First-principles data

compound	symmetry	case	experimental value	functional	remark	result
GeO2	Pna2_1	-	-	DFT (r2SCAN)	-	powder SHG coefficient 1.10 pm/V; maximum second-order NLO coefficient d for co-polarized fundamental and SH waves 2.09 pm/V; Miller's ratio 0.228 pm/V
C2H6N4NaO4P	C2/c	-	-	r2SCAN+rVV10	-	mean on-site interatomic force constant (IFC) for Na 64 N/m; mean on-site interatomic force constant (IFC) for C 933 N/m; mean on-site interatomic force constant (IFC) for P 1002 N/m; mean on-site interatomic force constant (IFC) for O 400 N/m; mean on-site interatomic force constant (IFC) for N 796 N/m; mean on-site interatomic force constant (IFC) for H 267 N/m
Sr2PtScO6	C2/m	-	-	DFT (r2SCAN)	-	net magnetization 0.10 μ_B/atom
Sr(NO3)2	Pa-3	n-type carriers	-	r2SCAN+SOC	The electrons are so heavy that they may hop rather than move in bands, which the calculation assumes	Seebeck coefficient S at T = 300 K and doping concentration 1e+18 cm⁻³ -822 μV K⁻¹; Seebeck coefficient S at T = 300 K and doping concentration 1e+19 cm⁻³ -623 μV K⁻¹; Seebeck coefficient S at T = 300 K and doping concentration 1e+20 cm⁻³ -424 μV K⁻¹; Seebeck coefficient S at T = 300 K and doping concentration 1e+21 cm⁻³ -223 μV K⁻¹
magnesium manganese titanium oxide MgMnTi2O6	R3	-	-	r2SCAN+U and HSE06	signs depend on the cell's orientation	piezoelectric charge constant (d11) 0.6 pC/N; piezoelectric charge constant (d14) -0.7 pC/N; piezoelectric charge constant (d15) 0.2 pC/N; piezoelectric charge constant (d22) -0.1 pC/N; piezoelectric charge constant (d31) -0.1 pC/N; piezoelectric charge constant (d33) 1.0 pC/N
calcium yttrium oxide CaY2O4	Fd-3m	-	-	DFT (r2SCAN)	-	fixed-lattice dE_CBM/dT at 300 K -0.13 meV/K; zero-point renormalization of the conduction band minimum at fixed lattice parameters -175 meV; CBM renormalization at 300 K without thermal expansion -189 meV
barium copper scandium oxide Ba2CuScO4	P4/mmm	-	-	DFT (r2SCAN)	-	vib. free energy (50 K) 48 meV/atom; vib. free energy (100 K) 45 meV/atom; vib. free energy (200 K) 30 meV/atom; vib. free energy (298 K) 6 meV/atom; vib. free energy (600 K) -107 meV/atom; vib. free energy (1000 K) -314 meV/atom
dysprosium rhodium carbide DyRh3C	Pm-3m	n-type carriers	-	r2SCAN+SOC	The undoped crystal's own electrons and holes change the coefficient by 10 μV/K or more up to 10²¹ per cm³ at 300 K, up to 10²¹ at 600 K and up to 10²¹ at 900 K, and the second set's often at heavier doping and lower temperature too. Those values hang on the overlap, and on giving electrons and holes the same relaxation time. r2SCAN can close a real gap. In the DFT code and without spin-orbit coupling, HSE06 gives these bands no gap	Seebeck coefficient S at T = 600 K and doping concentration 1e+18 cm⁻³ -12 μV K⁻¹; Seebeck coefficient S at T = 600 K and doping concentration 1e+19 cm⁻³ -13 μV K⁻¹; Seebeck coefficient S at T = 600 K and doping concentration 1e+20 cm⁻³ -14 μV K⁻¹; Seebeck coefficient S at T = 600 K and doping concentration 1e+21 cm⁻³ -21 μV K⁻¹
MnRhTeO6	P-31c	-	-	r2SCAN+U	without LO-TO splitting	highest Γ-point phonon frequency 652 cm^-1
dysprosium silver telluride DyAgTe2	P-42_1m	n-type carriers	-	hybrid DFT (HSE06)	-	max. power factor/τ (Seebeck magnitude ≥ 100 μV/K, T = 300 K) 8.5 ×10¹⁰ W/(m K² s); max. power factor/τ (Seebeck magnitude ≥ 100 μV/K, T = 600 K) 34 ×10¹⁰ W/(m K² s)
YbHCl	P4/nmm	-	density = 6.875 g/cm³ (PbFCl type (matlockite), single crystal, X-ray density, single-crystal X-ray diffraction)	DFT (r2SCAN)	-	distance to the convex hull 0.0 meV/atom; E_coh 3.58 eV atom⁻¹; density 7.17 g/cc; energy of formation including the spin-orbit interaction -1.665 eV atom⁻¹
double perovskite Cs2NaScF6	-	n-type carriers	-	HSE06+SOC	The electrons are so heavy that they may hop rather than move in bands, which the calculation assumes	Seebeck coefficient S at T = 900 K and doping concentration 1e+18 cm⁻³ -905 μV K⁻¹; Seebeck coefficient S at T = 900 K and doping concentration 1e+19 cm⁻³ -707 μV K⁻¹; Seebeck coefficient S at T = 900 K and doping concentration 1e+20 cm⁻³ -508 μV K⁻¹; Seebeck coefficient S at T = 900 K and doping concentration 1e+21 cm⁻³ -309 μV K⁻¹
La8As4PS3	R-3m	-	-	DFT (r2SCAN)	-	high-energy cut-off of the phonon spectrum 30 meV
YbB2O4	Pbcn	-	-	DFT (r2SCAN)	-	vib. free energy (50 K) 104 meV/atom; vib. free energy (100 K) 102 meV/atom; vib. free energy (200 K) 93 meV/atom; vib. free energy (298 K) 77 meV/atom; vib. free energy (600 K) 0.0 meV/atom; vib. free energy (1000 K) -151 meV/atom
manganese iron oxide MnFe3O5	Cmcm	for T = 600 K	-	r2SCAN+U	-	κ_lat (a axis) 3.6 W/m-K; b-direction phonon thermal conductivity kph 2.5 W/m-K; lattice thermal conductivity along the c axis 2.2 W/m-K
β-HfNBr	-	for T = 300 K	-	r2SCAN+rVV10	-	phonon frequency below which 50% of the heat is carried 80 cm^-1; phonon frequency below which 90% of the heat is carried 150 cm^-1
apatite-type Sr5(PO4)3Br	-	-	-	hybrid DFT (HSE06)	-	high-frequency dielectric constant ε∞ 2.82; RI 1.68; birefringence magnitude 0.009; normal-incidence reflectivity from ε∞ 0.064; electronic polarizability αe 28.1 Å³ per formula unit
sodium cobalt fluoride NaCoF3	Pnma	for T = 300 K	-	r2SCAN+U	-	heat-carrier mean free path (median) 7.3 nm; median group velocity of heat-carrying phonons 2.5 km s⁻¹; median relaxation time of heat-carrying phonons 2.6 ps
Ti(SeO3)2	P21/c	-	-	DFT (r2SCAN)	-	mean on-site interatomic force constant (IFC) for Ti 318 N/m; mean on-site interatomic force constant (IFC) for Se 525 N/m; mean on-site interatomic force constant (IFC) for O 232 N/m
BS2	P2_1/c	-	-	r2SCAN+rVV10	without LO-TO splitting	highest Γ-point phonon frequency 1009 cm^-1
gadolinium titanium oxide GdTiO3	Pnma	-	-	PBEsol+U	without LO-TO splitting	highest Γ-point phonon frequency 651 cm^-1
cesium niobium fluoride CsNbF6	R-3	-	-	DFT (r2SCAN)	-	298 K rms displacement ⟨u_c²⟩^(1/2) of cesium atoms 0.225 Å; rms displacement of Cs perpendicular to c at 298 K 0.173 Å; 298 K rms displacement ⟨u_c²⟩^(1/2) of niobium atoms 0.212 Å; rms displacement of Nb perpendicular to c at 298 K 0.149 Å; 298 K rms displacement ⟨u_c²⟩^(1/2) of fluorine atoms 0.264 Å; rms displacement of F perpendicular to c at 298 K 0.204 Å
iron tantalum sulfide FeTa2S6	Cm	-	-	r2SCAN and r2SCAN+rVV10	signs depend on the cell's orientation	ionic Pockels tensor component r21^ion -0.36 pm/V; ionic Pockels tensor component r62^ion -0.36 pm/V; ionic Pockels tensor component r11^ion 0.33 pm/V; ionic Pockels tensor component r31^ion 0.09 pm/V; ionic Pockels tensor component r33^ion -0.05 pm/V; ionic Pockels tensor component r53^ion 0.01 pm/V
strontium platinum oxide Sr4PtO6	R-3c	n-type carriers	-	r2SCAN+SOC	-	max. power factor/τ (T = 300 K) 21 ×10¹⁰ W/(m K² s); max. power factor/τ (T = 600 K) 27 ×10¹⁰ W/(m K² s); max. power factor/τ (T = 900 K) 27 ×10¹⁰ W/(m K² s)